According to DFT (r2SCAN), GaPd2Ca2 (space group Immm) has a ΔHf of -0.78 eV atom⁻¹.